First-principles data

| Compound | System | Method | Electronic DOS in a window of about ±0.2 eV centered on the Fermi energy [states/eV per atom] | Fermi velocity averaged over the Fermi surface [10⁵ m/s] | E_strain [meV atom⁻¹] | Average in-plane stress (tensile positive) [GPa] |
|---|---|---|---|---|---|---|
| δ-tungsten mononitride | (0001)-plane biaxial strain: -1.2% | optB88-vdW | 0.520 | 7.062 | 5.084 | -7.361 |